DFT results

[RPBE ΔSCF on r2SCAN+rVV10 geometries] clean Ru(0001), surface Ru atom (bonded to H and 9 Ru, and to S of the adsorbate; 0.1 Å above the adsorbate-free surface's top heavy atom; one of 2 alike) beside reacted H2S (split into S (on Ru) and 2 × H (on Ru)), coverage 0.99 per nm² (remark: other products may be lower): core-level Ru 3d5/2 binding energy (from the Fermi level, calibrated to one measured line) = 279.80 eV, core-level Ru 3d5/2 binding-energy shift (relative to the substrate's own line) = -0.19 eV